formula, case, functional, remark, lower limit of the base-10 logarithm of the rate of uptake on TiN(100) relative to that on SiO2 at 150 °C, lower limit of the base-10 logarithm of the rate of uptake on TiN(100) relative to that on SiO2 at 250 °C, lower limit of the base-10 logarithm of the rate of uptake on TiN(100) relative to that on SiO2 at 350 °C, upper limit of log10 of the uptake rate on TiN(100) over that on SiO2 at 150 °C, upper limit of log10 of the uptake rate on TiN(100) over that on SiO2 at 250 °C, upper limit of log10 of the uptake rate on TiN(100) over that on SiO2 at 350 °C
bare TiN(100) versus amorphous SiO2 with 4.1 OH per nm², "initial uptake of (2,4-dimethylpentadienyl)(ethylcyclopentadienyl)ruthenium after the inhibitor butanethiol (100 Pa; a layer with a one-molecule gap in each cell wherever it stays), precursor at 10 Pa", transition-state theory on rev-vdW-DF2//r2SCAN+rVV10 (no better than guessing on published processes), "this method missed its lab check on sticking probabilities; first steps on ideal surfaces, not a film's selectivity; one patch of a glass that a learned potential made; the limits are for a further step that takes 1 s or no time; the slab has a lower form; this approach missed its lab check on selectivity; uptake on SiO2 is rough; uptake on TiN(100) may be too low", -78.5, -56.6, -48.5, -62.7, -51.4, -44.2